DFT results

La2Te(103) slab in Pnma
functional: r2SCAN+rVV10
γ_surf: 0.7 J m-2

TaBr4Cl(10-1) slab in P-1
functional: r²SCAN
γ_surf: 0.0 J m-2

AgPN2(100) slab in I-42d
functional: r²SCAN
γ_surf: 1.6 J m-2

Hf4NiAs(321) slab in I422, without spin polarization
functional: r²SCAN
γ_surf: 2.1 J m-2

Fe8Co2Ga(010) slab in C2/m
functional: r²SCAN
γ_surf: 2.4 J m-2

RuO2(102) slab in I41/amd
functional: r²SCAN
γ_surf: 1.1 J m-2

Hg2In5Te2(111) slab in Cmce
functional: r2SCAN+rVV10
γ_surf: 0.5 J m-2

In4SnSe4(110) slab in Pa-3
functional: r²SCAN
γ_surf: 0.6 J m-2

CdZn2O3 in Cc, (22-1) surface
functional: r2SCAN+rVV10
remark: may be polar
γ_surf: 1.5 J m-2

BaZnSbF in P4/nmm, (102) surface
functional: r2SCAN+rVV10
γ_surf: 0.5 J m-2

orthorhombic Y3Ge5(031) slab
functional: r²SCAN
γ_surf: 0.8 J m-2

BeCdGe2As4 in I-4, (211) surface
functional: r2SCAN+rVV10
γ_surf: 0.8 J m-2

Pd2NbAl(111) slab in Fm-3m
functional: r²SCAN
γ_surf: 1.7 J m-2

Sr2Au3In4(21-30) slab in P-62m
functional: r²SCAN
γ_surf: 0.8 J m-2

AgTe2(100) slab in Pa-3
functional: r2SCAN+rVV10
γ_surf: 0.3 J m-2

perovskite CaSnO3(010) slab
functional: r²SCAN
γ_surf: 1.4 J m-2